Calculated properties

With r²SCAN, we obtain for body-centered cubic Tl an ε_2 at 3 eV excluding the intraband (Drude) term of 5.1 and an ε_2 at 5 eV excluding the intraband (Drude) term of 3.0.